Simulation summary

* barium uranium copper sulfide (Ba2UCu2S5) (C2/m, No. 12), neutral Ba vacancy, 30 atoms/cell: LDA+U (remark: doubtful: the moment doesn't fit the electron count, so bands are partly filled on this k-mesh) net spin magnetisation per cell 4.304 μ_B, largest single-site spin moment (m_max) 1.682 μ_B
* lithium manganese fluoride (Li2MnF5) (C2/c, No. 15), Ti incorporated on the Mn sublattice, 1 of 4 replaced: PBEsol (remark: doubtful: the moment doesn't fit the electron count, so bands are partly filled on this k-mesh) net spin magnetisation per cell 4.595 μ_B, largest single-site spin moment (m_max) 3.489 μ_B
* zircon-type gadolinium orthovanadate, Si incorporated on the O sublattice, 1 of 24 replaced: PBEsol net spin magnetisation per cell 43.97 μ_B, largest single-site spin moment (m_max) 6.882 μ_B
* Bi3Te2S (P-3m1, No. 164), Ta incorporated on the Bi sublattice (next to 3 Bi), 1 of 18 replaced: HSE06+D3(BJ) (remark: doubtful: a missing or small moment may come from starting with too little spin, or none) net spin magnetisation per cell 0.000 μ_B, largest single-site spin moment (m_max) 0.000 μ_B
* ScAuOSe (P21, No. 4), neutral Au vacancy (2-fold site), 32 atoms/cell: r2SCAN (remark: doubtful) net spin magnetisation per cell 0.333 μ_B, largest single-site spin moment (m_max) 0.087 μ_B
* chalcopyrite CuBSe2 (I-42d), Pd substituting for Cu, 25% Pd: r2SCAN net spin magnetisation per cell 0.969 μ_B, largest single-site spin moment (m_max) 0.417 μ_B
* Ga3BN3P (P3m1), neutral Ga vacancy (site 3 of 3), 32-atom cell: HLE17 (remark: doubtful: the moment doesn't fit the electron count, so bands are partly filled on this k-mesh) net spin magnetisation per cell 1.955 μ_B, largest single-site spin moment (m_max) 0.513 μ_B
* RaB2PbO6 (R-3), neutral H interstitial, 40-atom cell: r2SCAN net spin magnetisation per cell 1 μ_B
* NbOBrI2 (C2/m, No. 12), neutral Br vacancy, 30 atoms/cell: r2SCAN net spin magnetisation per cell 1 μ_B
* Fe2P2O7 (iron(II) diphosphate) (C2/m, No. 12), neutral O vacancy (site 1 of 3), 33 atoms/cell: mBEEF net spin magnetisation per cell 24 μ_B, largest single-site spin moment (m_max) 3.736 μ_B
* barium phosphide (Ba5P4) (Cmce, No. 64), Ge incorporated on the P sublattice (next to 1 P), 1 of 16 replaced: r2SCAN net spin magnetisation per cell 1 μ_B, largest single-site spin moment (m_max) 0.189 μ_B
* alpha-Si3N4 (P31c), Mg substituting for Si (site 1 of 2), 1 in 12: r²SCAN+D3(BJ) net spin magnetisation per cell 2 μ_B, largest single-site spin moment (m_max) 0.415 μ_B
* ZrNCl (zirconium chloronitride), O incorporated on the N sublattice in a sheet, 1 of 8 replaced: PBEsol (remark: doubtful) net spin magnetisation per cell 0.333 μ_B, largest single-site spin moment (m_max) 0.023 μ_B
* CaPdF5 (C2/c), O substituting for F (site 1 of 3), 3.33% O: LDA (remark: doubtful: a missing or small moment may come from starting with too little spin, or none) net spin magnetisation per cell 1 μ_B, largest single-site spin moment (m_max) 0.299 μ_B
* silver cobalt fluoride (AgCoF4) (P2/m, No. 10), Ni incorporated on the Co sublattice, 1 of 4 replaced: PBEsol net spin magnetisation per cell 3 μ_B, largest single-site spin moment (m_max) 2.910 μ_B
* titanite-type CaGe2O5 (C2/c), Cr substituting for Ge (6-fold site), 1 in 8: r2SCAN net spin magnetisation per cell 2 μ_B, largest single-site spin moment (m_max) 1.800 μ_B